PBEsol gives YbRuO3 (No. 62) a theoretical band gap E_g of 0.00 eV.
HSEsol gives a sheet of Nb2S2SeTe a theoretical band gap E_g of 0.00 eV.